First-principles data

Within DFT (r2SCAN), rhombohedral FeLaO3 in R-3c (+2.4% biaxial strain in the (0001) plane, other dimensions held) is found to have an average nearest-neighbour interatomic distance of 2.126 angstrom, a minimum first-shell coordination distance d_min of Fe of 2.052 angstrom and a distance from iron to the furthest atom in its first coordination sphere of 2.052 angstrom.

GaBNAs in P-6m2 (-3% biaxial strain in the (0001) plane, other dimensions held) was studied in HSE06+D3, where its average nearest-neighbour interatomic distance equals 1.830 angstrom, its minimum first-shell coordination distance d_min of B equals 1.830 angstrom and its distance from boron to the furthest atom in its first coordination sphere equals 1.830 angstrom.

Pd2GeSi in Pmc21 (on the lattice of Ni2GeSi) was studied in DFT (r2SCAN), where its average nearest-neighbour interatomic distance equals 2.344 angstrom and its average nearest-neighbor distance at the 10-coordinate Pd site equals 2.519 angstrom.

Within DFT (PBEsol), ordered Ti0.25Zr0.75 in P4/mmm (on the lattice of TiTa3) is found to have an average nearest-neighbour interatomic distance of 2.823 angstrom and an average nearest-neighbor distance at the 8-coordinate Zr site of 2.823 angstrom.

Within hybrid DFT (HSE06), PbZr3Ba4O12 in Im-3m (+1.6% uniaxial strain along [111], other dimensions held) is found to have an average nearest-neighbour interatomic distance of 2.272 angstrom, a minimum first-shell coordination distance d_min of Ba of 2.974 angstrom and a distance from barium to the furthest atom in its first coordination sphere of 3.012 angstrom.

Within DFT (r2SCAN), Lu2MgN in P6_3/mmc (on the lattice of MgSc2N) is found to have an average nearest-neighbour interatomic distance of 2.518 angstrom and an average nearest-neighbor distance at the 3-coordinate Lu site of 2.281 angstrom.

Within HSE06+D3, Sr2SCl2 in P-3m1 (on the lattice of Ca2SCl2) is found to have an average nearest-neighbour interatomic distance of 2.827 angstrom and an average nearest-neighbor distance at the 6-coordinate Sr site of 2.868 angstrom.

Within HSE06+D3, Sc2Mg2S2Se3 in P-3m1 (on the lattice of Mg2Ga2S2Se3) is found to have an average nearest-neighbour interatomic distance of 2.461 angstrom and an average nearest-neighbor distance at the 4-coordinate Sc site of 2.483 angstrom.